Calculated properties

## rutile germanium dioxide (P4₂/mnm), point defect Mn_Ge, charge 0, spin 3/2, about D2h symmetry, nucleus: Ge with 6 O at 1.87 to 1.91 Å, 3.43 Å from the atom with the most spin, mean of 4 alike
PBEsol on HSE06 geometries results
remark: the isotropic part lacks core polarization
⁷³Ge Fermi contact hyperfine interaction: -1.02 MHz
b(⁷³Ge) (hyperfine tensor with A∥ = a + 2b): -0.10 MHz

## zinc-blende Si₀.₅Ge₀.₅ (F-43m), point defect Crᵢ, an ordered alloy, charge +1, spin 5/2, about Td symmetry, nucleus: Ge with 4 Si at 2.40 to 2.46 Å and 1 Cr at 2.82 Å, 2.82 Å from the atom with the most spin, mean of 6 alike
PBEsol on HSE06 geometries results
remark: the isotropic part lacks core polarization
⁷³Ge Fermi contact hyperfine interaction: -0.16 MHz
b(⁷³Ge) (hyperfine tensor with A∥ = a + 2b): -0.72 MHz

## diamond-cubic Ge (Fd-3m), Sb on Ge's site next to a vacancy of Ge, at the measured lattice, charge -2, spin 1/2, about Cs symmetry, nucleus: Ge with 3 Ge at 2.48 to 2.53 Å, with the most spin, mean of 2 alike
HSE06 hybrid DFT results
remark: probably depends on the cell's size; the isotropic part lacks core polarization
⁷³Ge Fermi contact hyperfine interaction: -153 MHz
b(⁷³Ge) (hyperfine tensor with A∥ = a + 2b): -6.67 MHz